Calculated properties

DD-PBE0 on HSE06 geometries run on GaN, Mn_Ga-O_N complex, charge +1, spin 2, about Cs symmetry, nucleus: Ga with 4 N at 1.94 to 1.98 Å, 3.13 Å from the atom with the most spin, mean of 2 alike (remark: the isotropic part lacks core polarization) finished: isotropic hf interaction constant a of ⁶⁹Ga = 9.24 MHz, Ga-69 dipolar hyperfine constant A_dip (A∥ = A_iso + 2A_dip) = 0.65 MHz